Simulation summary

PBEsol run on hcp ruthenium (P63/mmc, No. 194), neutral interstitial Ru (Ru_{i}), 36-atom supercell finished: density of states within about 0.4 eV of the Fermi level = 0.827 states/eV per atom
PBEsol run on Sr3Au2Ge2, (001)-cut slab, ~14 Å thick, indexed on the ordered crystal's axes finished: density of states within about 0.2 eV of the Fermi level = 0.845 states/eV per atom